| crystal | case | theory | remark | result |
|---|---|---|---|---|
| Hf-for-Ga substitution at the Au/β-Ga2O3 interface, Au(001) on β-Ga2O3(100) | 2.83·10¹⁴ at./cm² | r2SCAN | the Fermi level reaches a band edge; a lone dopant may differ; an idealized interface; this method failed its lab check on Si and Ge | ΦBn 0.01 eV; hole Schottky barrier height 3.02 eV |
| I-42d CuAlS2(101) on P21/c LaTaO4(100) | - | r2SCAN+rVV10 | - | work of separation per unit area 0.64 J m⁻²; shortest interatomic distance across the interface 1.76 angstrom; interface dipole potential step ΔV 0.75 eV |
| GdGaO3 (110) with a PbO (100) overlayer | - | r2SCAN+rVV10 | - | work of separation per unit area 0.46 J m⁻²; shortest interatomic distance across the interface 2.23 angstrom; interface dipole potential step ΔV -0.79 eV |
| Zr2Ga on H-terminated diamond(001) | - | r2SCAN | - | specific interfacial energy 2.05 J m⁻² |
| Sr0.5Pb0.5Zr0.75Sn0.25O3–Ba0.5Sr0.5ZrO3 heterointerface, (001) orientation, at the in-plane lattice constant of Sr0.5Pb0.5Zr0.75Sn0.25O3 | - | a dielectric-dependent hybrid + SOC | - | valence-band offset (Sr0.5Pb0.5Zr0.75Sn0.25O3 minus Ba0.5Sr0.5ZrO3) 1.145 eV; calculated bandgap of Sr0.5Pb0.5Zr0.75Sn0.25O3 4.372 eV; calculated bandgap of Ba0.5Sr0.5ZrO3 5.487 eV |
| largely disordered AuTl on amorphous HfO2 with 2 O/nm² between them | - | r2SCAN with HSE06 band edges | a learned potential made the glass; doubtful | ΦBp 3.30 eV |
| amorphous Hf0.7Sm0.3O1.85 on GaN | - | dielectric-dependent PBE0 | a learned potential made the glass; 4f levels left out | calculated forbidden gap width of the dielectric 6.038 eV |
| cubic ZrO2 (111) with a TaC (100) overlayer | - | r2SCAN+rVV10 | - | shortest interatomic distance across the interface 2.11 angstrom; interface dipole potential step ΔV -0.30 eV |
| Ta (110) on top of MoSi-terminated Mo3Si (001) | - | r2SCAN+rVV10 | - | interfacial distance 2.08 angstrom |
| Pm-3m TiTc(110) on Fm-3m K2SiF6(110) | - | r2SCAN+rVV10 | - | shortest interatomic distance across the interface 2.41 angstrom; interface dipole potential step ΔV 1.45 eV |
| Ir (111) on top of TiSi-terminated Ti5Si3 (0001) | - | r2SCAN+rVV10 | this method failed its lab check | interface separation energy 5.43 J m⁻²; W_adh (upper limit 2 × metal surface energy) 5.43 J m⁻² |
| crystalline Nb3Al on amorphous Al2O3 | - | r2SCAN | a learned potential made the glass; this method failed its lab check | effective metal work function 3.872 eV |
| Pm-3m ScPt3(100) on Pnma Pt3Ge2(001) | - | r2SCAN+rVV10 | - | work of separation per unit area 3.26 J m⁻²; shortest interatomic distance across the interface 2.35 angstrom; Φ(ScPt3) − Φ(Pt3Ge2) -0.29 eV |
| SrS2 (001) with a NbIr3 (100) overlayer | - | r2SCAN+rVV10 | this method failed a lab check: work of separation | work of separation per unit area 3.51 J m⁻² |
| interface between LuB2 and 6H-SiC (0001) | - | r2SCAN with HSE06 band edges | this method failed its lab check | ΦBn 1.03 eV; ΦBp 1.88 eV |
| Tl2O (0001) grown on Ca3WO6 (001) | - | r2SCAN+rVV10 with HSE06 band edges | - | valence-band offset (Tl2O minus Ca3WO6) 1.96 eV; conduction-band offset (Tl2O minus Ca3WO6) -1.70 eV |
| ZnCl2 (100) contacted by TiGe2 (111) | - | r2SCAN+rVV10 with HSE06 band edges | this method failed a lab check: a barrier's change between two metals on one substrate | ΦBn 2.41 eV; ΦBp 3.16 eV |
| Ti (0001) on top of NiSi (011) | - | r2SCAN+rVV10 | this method failed its lab check | interface separation energy 4.37 J m⁻²; W_adh (upper limit 2 × metal surface energy) 4.37 J m⁻²; wetting angle 35 ° |
| AlGaAs2 (100) [zincblende (110)] with a CuGaSe2 (110) overlayer | - | r2SCAN+rVV10 | - | work of separation per unit interface area 1.54 J m⁻²; shortest interatomic distance across the interface 2.35 angstrom; interfacial dipole shift 0.05 eV |
| crystalline Ti3NbN4–amorphous HfSiO4 interface | - | r2SCAN | a learned potential made the glass | work function of the separated electrode 2.827 eV; unrelaxed work of adhesion 1.197 J m⁻² |
| InGaP (In fraction 0.25)–GaAsP (P fraction 0.6875) heterointerface, (110) orientation, at the in-plane lattice constant of GaAs | - | HSE06 + SOC | - | conduction-band offset (GaAs0.3125P0.6875 minus In0.25Ga0.75P) -0.013 eV; valence-band offset (In0.25Ga0.75P minus GaAs0.3125P0.6875) -0.194 eV; calculated bandgap of In0.25Ga0.75P 1.899 eV; calculated bandgap of GaAs0.3125P0.6875 1.692 eV |
| Ca4P2O (001) grown on Sr2Si (100) | - | r2SCAN+rVV10 with HSE06 band edges | - | valence-band offset (Ca4P2O minus Sr2Si) -1.03 eV; conduction-band offset (Ca4P2O minus Sr2Si) 0.21 eV |
| Ni3Se2 (10-11) with a Cu3Sn (001) overlayer | - | r2SCAN+rVV10 | - | work of separation per unit area 1.18 J m⁻²; shortest interatomic distance across the interface 2.47 angstrom; Φ(Cu3Sn) − Φ(Ni3Se2) 0.00 eV |
| CoSi(001)/Si(001) interface with B substituted for Si | 1.35·10¹⁴ at./cm² | HSE06 | the contact is strongly strained; an idealized interface; the same calculation in r2SCAN failed its lab check | energy of the substitutional solute deep inside the Si region, relative to the primary interface site 0.94 eV; energy for Si-site substitution in the third atomic layer of Si with respect to the main interfacial site 0.49 eV; relative energy (Si site in the 2nd Si atomic layer vs. main interface site) 0.16 eV; relative energy E_rel on a lattice site in the 1st atomic plane of Si (main interface site taken as zero) 0.00 eV; energy at the Si site in bulk CoSi relative to the main interface site 1.33 eV |